First-principles data

* HfTaSSe₃ in P3m1, no. 156, neutral sulfur monovacancy, 24-atom cell: HSE06+D3(BJ) average DOS within approximately ±0.4 eV of the Fermi level 0.154 states/eV per atom
* AgAu11Zn6Ga12 in P31m: HSE06 average DOS within approximately ±0.4 eV of the Fermi level 0.314 states/eV per atom
* Co2HfSi2 in I4/mmm, Ir substituting for Co, 1 in 10: r2SCAN average DOS within approximately ±0.4 eV of the Fermi level 0.459 states/eV per atom
* WMoGe₂Si₂ in Amm2, no. 38, neutral molybdenum monovacancy, 36-atom cell: rev-vdW-DF2 average DOS within approximately ±0.4 eV of the Fermi level 0.170 states/eV per atom
* A15 V₃Si in Pm3̄n, no. 223: MS-PBEl average DOS within approximately ±0.4 eV of the Fermi level 1.209 states/eV per atom
* Pt4Cu3Al3 in P1: HISS average DOS within approximately ±0.4 eV of the Fermi level 0.290 states/eV per atom
* Rh₂In₅ in C2/m, no. 12: HSE06 average DOS within approximately ±0.4 eV of the Fermi level 0.255 states/eV per atom
* SrZn₃Ga in I4mm, no. 107, neutral oxygen interstitial, 25-atom cell: HSE06 average DOS within approximately ±0.4 eV of the Fermi level 0.294 states/eV per atom
* NpS in Fm-3m, neutral S interstitial, 32-atom cell: PBEsol average DOS within approximately ±0.4 eV of the Fermi level 2.756 states/eV per atom, degree of spin polarisation around EF 79.28 %, total spin magnetic moment of the cell 63.12 μB, maximum local spin moment 3.308 μB
* ZrNi2Si2 in I4/mmm, Fe substituting for Si, 1 in 10: r2SCAN average DOS within approximately ±0.4 eV of the Fermi level 0.614 states/eV per atom, degree of spin polarisation around EF -0.37 %, total spin magnetic moment of the cell 2.146 μB, maximum local spin moment 2.386 μB
* Mn₂Ni₃Ge in R3̄m, no. 166: r2SCAN average DOS within approximately ±0.4 eV of the Fermi level 0.517 states/eV per atom, degree of spin polarisation around EF -17.95 %, maximum local spin moment 4.027 μB
* LaScPd₂ in P4/mmm, no. 123, neutral antisite lanthanum on the palladium sublattice, 32-atom cell: r2SCAN+SOC average DOS within approximately ±0.4 eV of the Fermi level 0.832 states/eV per atom
* HfTi₄C₂N₃ in R3m, no. 160: HISS average DOS within approximately ±0.4 eV of the Fermi level 0.246 states/eV per atom
* YZr3Al8 in P3m1: TPSS average DOS within approximately ±0.4 eV of the Fermi level 0.420 states/eV per atom
* YB6 in Pm-3m: LDA average DOS within approximately ±0.4 eV of the Fermi level 0.124 states/eV per atom
* Sr₅Pb₃F in Fmmm, no. 69, arsenic-for-lead substitution (9-fold site), 1 in 12: optB88-vdW average DOS within approximately ±0.4 eV of the Fermi level 0.530 states/eV per atom
* Bi₂O₂Te in I4/mmm, no. 139, copper-for-bismuth substitution, 1 in 10: r2SCAN average DOS within approximately ±0.4 eV of the Fermi level 0.170 states/eV per atom, degree of spin polarisation around EF -9.38 %, total spin magnetic moment of the cell 1.001 μB, maximum local spin moment 0.624 μB
* C15 TiCo₂ in Fd3̄m, no. 227, indium-for-titanium substitution, 1 in 8: PBEsol average DOS within approximately ±0.4 eV of the Fermi level 1.406 states/eV per atom
* Ta₅WAl₂C₄ in P3̄m1, no. 164: vdW-DF-cx average DOS within approximately ±0.4 eV of the Fermi level 0.311 states/eV per atom
* B20 NiSi: optB88-vdW average DOS within approximately ±0.4 eV of the Fermi level 0.358 states/eV per atom
* TaW₃Se₆Te₂ in P3m1, no. 156, antimony-for-tellurium substitution (next to 3 Ta), 1 in 6: r2SCAN+D3(BJ) average DOS within approximately ±0.4 eV of the Fermi level 0.220 states/eV per atom
* Sc₆FeZn₅ in C2/m, no. 12, lutetium-for-scandium substitution (next to 1 Fe, 6 Sc and 7 Zn), 1 in 12: WC average DOS within approximately ±0.4 eV of the Fermi level 0.716 states/eV per atom
* PtPd₁₂In₃ in P4/mmm, no. 123: r2SCAN+SOC average DOS within approximately ±0.4 eV of the Fermi level 0.855 states/eV per atom
* L12 Pt₃In in Pm3̄m, no. 221, silver-for-platinum substitution, 1 in 24: PBEsol average DOS within approximately ±0.4 eV of the Fermi level 0.663 states/eV per atom
* Sc₄Hf₃ZrN₈ in R3̄m, no. 166, neutral hafnium monovacancy, 32-atom cell: PBEsol average DOS within approximately ±0.4 eV of the Fermi level 0.164 states/eV per atom
* ScTe₂ in C2/m, no. 12: PBEsol average DOS within approximately ±0.4 eV of the Fermi level 0.364 states/eV per atom
* SrPdP in Amm2: r2SCAN+SOC average DOS within approximately ±0.4 eV of the Fermi level 0.468 states/eV per atom
* Cs₂HgF₆ in Fm3̄m, no. 225, neutral fluorine monovacancy, 36-atom cell: LDA average DOS within approximately ±0.4 eV of the Fermi level 0.679 states/eV per atom
* La₃Pt₂Si₄ in C2/m, no. 12: r2SCAN average DOS within approximately ±0.4 eV of the Fermi level 0.542 states/eV per atom
* Mg2Rh5GaB2 in P4/mbm, Pb substituting for Ga, 1 in 4: HSE06 average DOS within approximately ±0.4 eV of the Fermi level 0.205 states/eV per atom
* BaSrZn2Sn2 in P-3m1, neutral Zn-on-Sn antisite, 24-atom cell: MS0 average DOS within approximately ±0.4 eV of the Fermi level 0.385 states/eV per atom
* Hf2Ta2Se7Te in Pm, neutral Se vacancy (site 3 of 7), 24-atom cell: r2SCAN+D3(BJ) average DOS within approximately ±0.4 eV of the Fermi level 0.284 states/eV per atom